DFT results

Sr3GeS in No. 221; DFT-PBEsol; formation energy per atom -0.9 eV per atom
Pd6BiTe2 in I4mm; DFT-r2SCAN; volumetric mass density 10.33 g/cm3; average nearest-neighbor distance ⟨dNN⟩ 2.705 Å; lattice parameter a 4.158 Å; lattice constant c 20.51 Å; mean Bi-site bond distance (CN = 12) 2.910 Å
InSbTe2 in No. 12; DFT-PBEsol; V/N 36 Å^3/atom
Al3Ag4 in No. 107, +1.2% biaxial strain in the (001) plane; EAM (force field); V/N 17 Å^3/atom
Ni2Co3Fe3 in No. 69; DFT-r2SCAN (remark: doubtful: it relaxed to a cell whose proportions differ from the given one's by over 8%); DOS within ~0.2 eV of EF 0.673 states/eV per atom; electron spin polarization in an energy window around EF -63.24 %; largest atomic spin magnetic moment 3.100 μB
CdBa5 in No. 12; DFT-HSE06; bulk modulus K 10 GPa
Y3Ru2In in P4/mmm; DFT-r2SCAN; V/N 22 Å^3/atom
SbAsSe in No. 129; DFT-r2SCAN; wavenumber of the lowest-lying optical phonon at the Brillouin zone centre (negative if imaginary) -157.9 cm-1